Computed values

r²SCAN predicts that diamond (Fd-3m) with In on 3.12% of the C sites (5.5×10²¹ cm⁻³) (periodic array of neutral dopants, at the undoped r2SCAN lattice) has a mean linear lattice strain if the cell were freed of 3.086 % and a linear lattice strain per dopant density of 5.57 Å³.